First-principles data

At the r2SCAN+rVV10 on rev-vdW-DF2 geometries level, an ordered monolayer of the phosphonic acid C12H27O3P (R-PO(OH)2 → RPO3* + H2, R = dodecyl) on bare Rh(111) surface (2-molecule cell, 4.6 molecules/nm²) (remark: not checked against measurements) shows a reaction energy per molecule (from the uncoated surface and the gas, negative if favourable) of -1.96 eV and a work function of the uncoated surface of 5.25 eV.
According to r2SCAN+rVV10, an O atom (in a molecule with no bond to the surface; bonded to C; accepting 2 H bonds from O) of intact adsorbed benzaldehyde on Si(100)-(2×1) with one OH and one H coadsorbed on each dimer in a non-alternating arrangement along the row (adsorption density 0.85 nm⁻²) (remark: the surface is metastable, as it has a lower form; at best metastable, as a reacted form is lower) has a bond length O-C of 1.23 Å, a shortest hydrogen-bond length from H to its acceptor (accepted from O) of 1.78 Å and a height above the adsorbate-free surface's top heavy atom of 1.3 Å.